formula & symmetry & case & method & remark & mean atomic volume [Å³/atom] \\
\hline
B$_4$PNSb$_2$ & Pmm2 & - & PBEsol & - & 13.0 \\
In$_2$AlAsN$_4$ & Pm & - & PBEsol & - & 13.8 \\
PtNi$_2$In$_4$ & R$\bar{3}$m & uniaxial strain ∥ [0001]: +1.5% & r2SCAN & - & 19.3 \\
Mg2MoInO6 & R3 & - & r2SCAN & - & 11.1 \\
Ge$_3$Cl$_8$ & F$\bar{4}$3c & at a pressure of 4 GPa & HSE06+D3(BJ) & - & 23.9 \\
VNbO$_5$ & P4/nmm & - & r²SCAN+D3(BJ) & - & 13.1 \\
MgBiF6 & R-3m & at 8 GPa & LDA & - & 11.4 \\
IrRhCoCu & P3m1 & spins parallel & PBEsol & - & 12.7 \\
Na2SrCaMg2Si2N6 & C2 & - & MACE-MPA-0+D3(BJ) (machine-learned potential) & - & 12.6 \\
ZrSi5C6 & P-4m2 & - & PBEsol & - & 11.2 \\
Ti3VCrN5 & R3m & +1% biaxial strain in the (0001) plane & r2SCAN & doubtful & 9.4 \\
Mn$_2$NbS$_4$ & C2/m & - & PBEsol & - & 15.3 \\